Computed values

We ran PBEsol on the (20-25) surface of Zr2NiAl3 [R-3m] (no spin) and found that its E_surf is 2.1 J m-2.

We ran r²SCAN on the manganese vanadium telluride MnVTe3 [P2_1/m] and found that its formation energy is -0.5 eV/atom.

When the potassium copper niobium sulfide KCu2NbS4 [Ama2] is calculated with r2SCANh, the computed direct band gap is 2.67 eV, the mass per unit volume is 3.40 g/cm^3 and the ΔE vs. competing phases is -6 meV per atom.

When 24R-SiC [R3m] is calculated with HSE06, the computed direct band gap is 3.80 eV. Measurements on SiC (3C, F-43m) find a smallest direct gap of 6.0 eV (298 K).